DFT results

r2SCAN+rVV10 predicts that amorphous 24.2Al2O3·46HfO2·29.8ZrO2 (remark: a learned potential made the glass) has a harmonic lattice specific heat C_V at 100 K of 0.144 J/(g K), a harmonic lattice specific heat C_V at 150 K of 0.229 J/(g K), a harmonic lattice specific heat C_V at 200 K of 0.300 J/(g K), a harmonic lattice specific heat C_V at 250 K of 0.354 J/(g K), a harmonic lattice specific heat C_V at 300 K of 0.395 J/(g K) and a harmonic lattice specific heat C_V at 400 K of 0.449 J/(g K).
r2SCAN+rVV10 predicts that amorphous 78.3HfO2·15.9TiO2·5.8Sc2O3 (remark: a learned potential made the glass) has a minimum thermal conductivity at 300 K (Cahill-Pohl model) of 0.99 W m-1 K-1, a high-temperature minimum thermal conductivity (Cahill model) of 1.1 W m-1 K-1, a compressional wave velocity of 5.10 km/s and a transverse elastic wave velocity of 2.70 km/s.
r2SCAN+rVV10 gives amorphous 40BaO·30HfO2·30ZrO2 (remark: a learned potential made the glass) a harmonic lattice specific heat C_V at 100 K of 0.159 J/(g K), a harmonic lattice specific heat C_V at 150 K of 0.221 J/(g K), a harmonic lattice specific heat C_V at 200 K of 0.267 J/(g K), a harmonic lattice specific heat C_V at 250 K of 0.300 J/(g K), a harmonic lattice specific heat C_V at 300 K of 0.323 J/(g K) and a harmonic lattice specific heat C_V at 400 K of 0.352 J/(g K).
r2SCAN+rVV10 predicts that amorphous Hf53Ti47 oxide (remark: a learned potential made the glass; this method failed its lab check; its conductivities tend to be low) has a thermal conductivity (Allen-Feldman, 300 K) of 0.911 W m-1 K-1 and a heat diffusivity at 300 K of 0.348 mm²/s.